DFT results

| compound | symmetry | system | method | remark | result | measured |
|---|---|---|---|---|---|---|
| lithium chromium sulfide (LiCrS<sub>2</sub>) | C2/m, no. 12 | - | DFT-PBEsol | - | formation energy -1.03 eV atom⁻¹ | - |
| InGe2SbSe5 | P3m1 | - | DFT (LDA) | doubtful | electron effective mass 0.32 mₑ | - |
| In<sub>2</sub>Al<sub>3</sub>BN<sub>6</sub> | Cm, no. 8 | - | DFT (r2SCAN) | doubtful | m<sub>h</sub>* (harmonic average over directions) 0.716 mₑ | - |
| strontium calcium oxide (SrCaO<sub>2</sub>) | Pnma, no. 62 | - | DFT-PBEsol | - | mean atomic volume 15.5 Å³ per atom | - |
| Ge<sub>3</sub>Si | P-6m2, no. 187 | ε_[0001] = -1%, uniaxial | PET-OMAD-S (machine-learned potential) | - | mean atomic volume 21.8 Å³ per atom | - |
| ZrGeS3Se | P3m1, No. 156 | - | DFT (LDA) | doubtful: it includes the strain energy of another functional's geometry | formation energy -1.03 eV atom⁻¹ | - |
| CuAu-ordered InGaSb<sub>2</sub> | - | - | DFT (r2SCAN) | doubtful: so small a gap may close between the k-points | calculated band-gap energy 0.08 eV | Ga0.5In0.5Sb (alloy, F-43m): band gap = 0.34 eV |
| Pt2GeSi | Pmc21 | +2% biaxial strain in the (001) plane | SevenNet-0 (machine-learned potential) | - | strain energy E<sub>s</sub> 4.001 meV/atom; mean biaxial stress (tension positive) 1.904 GPa | - |
| magnesium zirconium oxide (MgZrO<sub>3</sub>) | P4mm, no. 99 | - | DFT-PBEsol | - | formation energy -2.83 eV atom⁻¹ | - |
| Mo-Pt compound MoPt<sub>5</sub> | Cm, no. 8 | - | MEAM (force field) | - | mean atomic volume 14.9 Å³ per atom | - |
| Zn<sub>4</sub>S<sub>3</sub>Se | P3m1, no. 156 | - | GLLB-SC | - | calculated direct gap E<sub>g</sub>,dir 2.561 eV | - |
| hafnium zirconium nitride (Hf<sub>4</sub>ZrN<sub>5</sub>) | R-3m, no. 166 | - | DFT-PBE | - | formation energy -1.86 eV atom⁻¹ | - |